| Compound | Symmetry | System | Method | Remark | ΔE$_{sub}$ [eV] |
|---|---|---|---|---|---|
| Ti$_2$TlC | P6$_3$/mmc, #194 | Si$_\text{C}$ defect, 1 in every 8 substituted | HSE06 hybrid DFT | doubtful: it includes the strain energy of another functional's geometry | 3.18 |
| AgSe$_2$NbO$_7$ | Cmcm, #63 | Bi$_\text{Se}$ defect, 1 in every 8 substituted | r2SCAN+rVV10 | doubtful: it includes the strain energy of another functional's geometry | -0.84 |
| Zr$_5$AlSn$_3$ | P6$_3$/mcm, #193 | Si$_\text{Al}$ defect, 1 in every 4 substituted | HSE06 hybrid DFT | - | -1.19 |
| CuAu-ordered copper indium disulfide | P$\bar{4}$m2, #115 | Au$_\text{In}$ defect, 1 in every 8 substituted | optB88-vdW | doubtful: it includes the strain energy of another functional's geometry | 2.00 |
| Ge$_2$AlTaO$_6$ | - | Cu$_\text{Ge}$ defect in a sheet, 1 in every 6 substituted | DFT (PBEsol) | - | 2.49 |
| HfCoIn$_5$ | P4/mmm, #123 | Cd$_\text{In}$ defect (12-fold site), 1 in every 20 substituted | DFT-LDA | doubtful: it includes the strain energy of another functional's geometry | -0.25 |
| InGa$_3$Te$_3$Se | P3m1, #156 | Bi$_\text{Se}$ defect, 1 in every 4 substituted | HSE06+D3(BJ) | doubtful: it includes the strain energy of another functional's geometry | 2.31 |
| LaRh6Si4 | P-6m2 | Ga substituting for Si (8-fold site), 1 in 12 | PET-OMAD-S (machine-learned potential) | - | 0.84 |
| Ti$_4$AuC$_2$As | P$\bar{6}$m2, #187 | Li$_\text{Au}$ defect, 1 in every 4 substituted | MACE-MPA-0 (machine-learned potential) | - | 0.70 |
| NbW$_2$MoB$_4$ | Amm2, #38 | Ga$_\text{B}$ defect (site 1 of 3), 1 in every 12 substituted | r2SCAN meta-GGA | doubtful: two programs disagree under PBEsol | 3.03 |
| RhPd2 | I4/mmm | Hf substituting for Rh, 1 in 9 | r2SCAN meta-GGA | - | -3.61 |
| Ni4ZnO8 | R-3m | Cu substituting for Ni (site 1 of 2), 1 in 8 | DFT (PBEsol) | not the ground state; doubtful | 0.70 |